Calculated properties

With r²SCAN, we obtain for trigonal TaCoNiAl [P3m1, No. 156] (superlattice with a 3 + 3 repeat) a density of 10.34 g/cm³, a mean distance to the nearest neighbour of 2.548 Å, a lattice constant a of 4.198 Å, a lattice constant c of 10.28 Å, a mean distance from Co to its 8 nearest neighbours of 2.569 Å and a mean distance from Ni to its 8 nearest neighbours of 2.572 Å.

With r²SCAN, we obtain for Hf4Co2NiPt [P-1] (2 + 2 superlattice) a density of 13.77 g/cm³, a mean distance to the nearest neighbour of 2.598 Å, a lattice constant a of 5.174 Å, a lattice constant b of 6.458 Å, a lattice constant c of 8.258 Å and a mean distance from Ni to its 9 nearest neighbours of 2.666 Å.

With r²SCAN, we obtain for hexagonal Ba2PtCuBi2 [P-6m2, No. 187] a density of 8.394 g/cm³, a mean distance to the nearest neighbour of 3.020 Å, a lattice constant a of 4.701 Å, a lattice constant c of 9.832 Å and a mean distance from Bi to its 3 nearest neighbours of 2.714 Å.

Calculations on monoclinic SiGeSe2S2 [P21, No. 4] (superlattice with a 2 + 2 repeat) with HSE06+D3 yield a density of 3.338 g/cm³, a mean distance to the nearest neighbour of 2.193 Å, a lattice constant a of 6.112 Å, a lattice constant b of 8.282 Å, a lattice constant c of 13.02 Å and a β of the conventional cell of 102.8 °.

With r²SCAN, we obtain for Li2TaNbFe2Sn2 [P-4m2] (1 + 1 superlattice) a density of 9.251 g/cm³, a mean distance to the nearest neighbour of 2.644 Å, a lattice constant a of 4.324 Å, a lattice constant c of 6.115 Å, a mean distance from Nb to its 8 nearest neighbours of 2.649 Å and a mean distance from Ta to its 8 nearest neighbours of 2.647 Å.

Calculations on hexagonal BiInO3 [P63/mmc, No. 194] with r²SCAN yield a density of 8.080 g/cm³, a mean distance to the nearest neighbour of 2.178 Å, a lattice constant a of 3.714 Å, a lattice constant c of 12.79 Å and a mean distance from Bi to its 6 nearest neighbours of 2.403 Å.

With r²SCAN, we obtain for NiCuSn4 [P4/mmm] a density of 7.821 g/cm³, a mean distance to the nearest neighbour of 2.726 Å, a lattice constant a of 4.464 Å, a lattice constant c of 6.361 Å and a mean distance from Cu to its 8 nearest neighbours of 2.762 Å.

With r²SCAN, we obtain for cubic Ag3Pt [Pm-3m, No. 221] a density of 12.92 g/cm³, a mean distance to the nearest neighbour of 2.867 Å, a lattice constant a of 4.055 Å and a mean distance from Ag to its 12 nearest neighbours of 2.867 Å.

With r²SCAN, we obtain for orthorhombic BaSrGa6Al2 [Pmn21, No. 31] (superlattice with a 2 + 2 repeat) a density of 5.244 g/cm³, a mean distance to the nearest neighbour of 2.779 Å, a lattice constant a of 4.543 Å, a lattice constant b of 9.136 Å, a lattice constant c of 10.64 Å and a mean distance from Ba to its 16 nearest neighbours of 3.500 Å.

Calculations on Ag4PtAu [P-3m1] (2 + 2 superlattice) with r²SCAN yield a density of 13.52 g/cm³, a mean distance to the nearest neighbour of 2.857 Å, a lattice constant a of 2.857 Å, a lattice constant c of 28.62 Å, a mean distance from Au to its 12 nearest neighbours of 2.898 Å and a mean distance from Pt to its 12 nearest neighbours of 2.864 Å.

With r²SCAN, we obtain for orthorhombic Sr2CaMgPb2 [Pmc21, No. 26] (superlattice with a 1 + 1 repeat) a density of 5.466 g/cm³, a mean distance to the nearest neighbour of 3.231 Å, a lattice constant a of 5.035 Å, a lattice constant b of 9.406 Å, a lattice constant c of 8.391 Å and a mean distance from Ca to its 4 nearest neighbours of 3.197 Å.

Calculations on monoclinic USbAsO6 [Cm, No. 8] (superlattice with a 1 + 1 repeat) with r2SCAN+D3(BJ) yield a density of 6.863 g/cm³, a mean distance to the nearest neighbour of 1.862 Å, a lattice constant a of 13.22 Å, a lattice constant b of 3.983 Å, a lattice constant c of 5.003 Å and a β of the conventional cell of 103.0 °.

With r²SCAN, we obtain for orthorhombic TaNbRu2Co2Pt2 [Pmmm, No. 47] (superlattice with a 2 + 2 repeat) a density of 14.63 g/cm³, a mean distance to the nearest neighbour of 2.657 Å, a lattice constant a of 3.744 Å, a lattice constant b of 3.771 Å, a lattice constant c of 15.83 Å and a mean distance from Nb to its 12 nearest neighbours of 2.705 Å.

With r²SCAN, we obtain for tetragonal HgGeBiSb [P-4, No. 81] (superlattice with a 2 + 2 repeat) a density of 7.546 g/cm³, a mean distance to the nearest neighbour of 2.743 Å, a lattice constant a of 6.484 Å, a lattice constant c of 12.64 Å, a mean distance from Sb to its 4 nearest neighbours of 2.748 Å and a mean distance from Bi to its 4 nearest neighbours of 2.834 Å.

Calculations on orthorhombic ZrNbMo2Ge2 [Pmn21, No. 31] with r²SCAN yield a density of 8.593 g/cm³, a mean distance to the nearest neighbour of 2.609 Å, a lattice constant a of 3.506 Å, a lattice constant b of 6.935 Å, a lattice constant c of 8.287 Å and a mean distance from Ge to its 9 nearest neighbours of 2.700 Å.

Calculations on tetragonal FrCsPtH2 [P4/mmm, No. 123] (superlattice with a 2 + 2 repeat) with HSE yield a density of 6.638 g/cm³, a mean distance to the nearest neighbour of 2.284 Å, a lattice constant a of 4.527 Å, a lattice constant c of 13.50 Å, a mean distance from Fr to its 5 nearest neighbours of 3.209 Å and a mean distance from Cs to its 5 nearest neighbours of 3.217 Å.

With r²SCAN, we obtain for tetragonal CaLaTeSe [P4/mmm, No. 123] (superlattice with a 3 + 3 repeat) a density of 5.226 g/cm³, a mean distance to the nearest neighbour of 3.039 Å, a lattice constant a of 4.440 Å, a lattice constant c of 18.64 Å, a mean distance from Se to its 6 nearest neighbours of 3.091 Å and a mean distance from Te to its 6 nearest neighbours of 3.167 Å.

Calculations on hexagonal NbIr3 [P63/mmc, No. 194] with r²SCAN yield a density of 18.75 g/cm³, a mean distance to the nearest neighbour of 2.735 Å, a lattice constant a of 5.544 Å, a lattice constant c of 4.454 Å and a mean distance from Ir to its 12 nearest neighbours of 2.755 Å. As measured, NbIr3 (L12, Pm-3m) has a density of 18.8 g/cm³.

With GGA-PBEsol, we obtain for tetragonal Co4Ag2AlSn [P4/mmm, No. 123] (superlattice with a 1 + 1 repeat) a density of 9.342 g/cm³, a mean distance to the nearest neighbour of 2.560 Å, a lattice constant a of 4.164 Å, a lattice constant c of 6.123 Å, a mean distance from Al to its 12 nearest neighbours of 2.672 Å and a mean distance from Sn to its 12 nearest neighbours of 2.738 Å.

With HSE, we obtain for monoclinic Sr2MgZnP2F2 [P21/m, No. 11] (superlattice with a 2 + 2 repeat) a density of 3.960 g/cm³, a mean distance to the nearest neighbour of 2.492 Å, a lattice constant a of 8.206 Å, a lattice constant b of 4.100 Å, a lattice constant c of 9.096 Å and a β of the conventional cell of 90.06 °.

Calculations on cubic BaPbO3 [Pm-3m] with r²SCAN yield a density of 8.243 g/cm³, a mean distance to the nearest neighbour of 2.324 Å, a lattice constant a of 4.292 Å and a mean distance from Pb to its 6 nearest neighbours of 2.146 Å. Measurements on BaPbO3 (Pm-3m) find a density of 8.3 g/cm³ (perovskite) and a = 4.273 Å (cubic perovskite).

With GGA-PBEsol, we obtain for Mn4FeCoGe2 [P-4m2] (1 + 1 superlattice) (remark: doubtful) a density of 8.866 g/cm³, a mean distance to the nearest neighbour of 2.440 Å, a lattice constant a of 3.987 Å, a lattice constant c of 5.653 Å, a mean distance from Co to its 8 nearest neighbours of 2.447 Å and a mean distance from Fe to its 8 nearest neighbours of 2.440 Å.

Calculations on Hf2TaNbSi2 [Pma2] (2 + 2 superlattice) with r²SCAN yield a density of 11.04 g/cm³, a mean distance to the nearest neighbour of 2.657 Å, a lattice constant a of 5.145 Å, a lattice constant b of 6.348 Å, a lattice constant c of 12.65 Å and a mean distance from Ta to its 15 nearest neighbours of 3.087 Å.

Calculations on orthorhombic VWNi8 [Pmmm, No. 47] (superlattice with a 1 + 1 repeat) with r²SCAN yield a density of 10.42 g/cm³, a mean distance to the nearest neighbour of 2.460 Å, a lattice constant a of 2.539 Å, a lattice constant b of 3.541 Å, a lattice constant c of 12.48 Å and a mean distance from V to its 12 nearest neighbours of 2.505 Å.